Computed values

Ag2Nb (P6/mmm, #191)
functional: DFT-r2SCAN
DOS within ~0.2 eV of EF: 0.266 states/eV per atom
⟨vF⟩: 5.666 10⁵ m/s
Voigt–Reuss–Hill shear modulus: 65.95 GPa
E_Hill: 172.4 GPa
elastic stiffness constant C11: 255.4 GPa
elastic stiffness constant C12: 106.4 GPa

TaWMo2S8 (Cm), -2.4% biaxial strain in the (100) plane
functional: r²SCAN+D3(BJ)
DOS within ~0.4 eV of EF: 0.267 states/eV per atom
energy difference ΔE with respect to the unstrained lattice: 19.97 meV atom⁻¹
average in-plane stress (σxx + σyy)/2 (tensile > 0): -7.466 GPa

AlWO4 (P-42_1m, #113)
functional: RPA@r²SCAN
energy relative to the Cmmm ordering: 87.67 meV atom⁻¹

SnZnCuAgSe4 (P1, #1)
functional: PET-OMat-S (machine-learned potential)
formation energy from the elements: -0.38 eV per atom

C7H13ClN2O5 (P21/c)
functional: r²SCAN+D3(BJ)
electron band mass: 3.64 mₑ

CB4Cl6O (R3m, #160), +4.5% shear strain between [11-20] and [0001]
functional: GLLB-SC
calculated Eg: 6.62 eV

Ti3Ga5 (Pmmm)
functional: SevenNet-l3i5 (machine-learned potential)
mean atomic volume: 15.9 Å³/atom

Se2S (P2_1, #4)
functional: HSE06+D3
calculated Eg: 2.63 eV

TiSc2MgO (P4/mmm, #123), on the lattice of MgSc2ZrO
functional: DFT (LDA)
DOS within ~0.2 eV of EF: 0.782 states/eV per atom

Ca2SrBaSb2O (I4mm, #107)
functional: DFT-PBEsol
calculated Eg: 0.52 eV

cubic CdSe (F-43m, #216), +1.6% biaxial strain in the (110) plane
functional: SCAN
orientationally averaged effective hole mass (harmonic average): 0.216 mₑ
energy difference ΔE with respect to the unstrained lattice: 3.269 meV atom⁻¹
average in-plane stress (σxx + σyy)/2 (tensile > 0): 1.253 GPa
measured: unstrained CdSe (P63mc): hole mass 0.6 m_e (density-of-states)

WSrO4 (I4_1/amd, #141), on the lattice of BaWO4
functional: DFT-HSE06
calculated Eg: 6.14 eV

CTi2 (P-3m1, #164), on the lattice of CV2
functional: DFT-r2SCAN
Debye temperature from elastic wave velocities: 655.6 K

NbSe2 (P63/mmc), -2% biaxial strain in the (0001) plane
functional: r²SCAN+D3(BJ)
unit-cell parameter a: 3.400 Å
lattice constant c: 25.18 Å
crystallographic density Dx: 6.610 g/cc
average nearest-neighbor distance: 2.583 Å
shortest Se–X distance (X in the first shell): 2.582 Å
largest Se–ligand distance in the first coordination shell: 2.585 Å
measured: unstrained NbSe2 (4H, P63/mmc): a = 3.44, c = 25.24 Å (phase reported at Nb excess x 0.05-0.17); unstrained NbSe2 (hexagonal, P63/mmc): density 6.3 g/cm³ (298 K)

CoLaSiP (P4/nmm, #129), on the lattice of LaIrSiP
functional: DFT-r2SCAN
average nearest-neighbor distance: 2.472 Å
average nearest-neighbor distance at the 4-coordinate Co site: 2.302 Å

CCl3F3Si (C2/m, #12)
functional: rVV10
orientationally averaged effective hole mass (harmonic average): 2.445 mₑ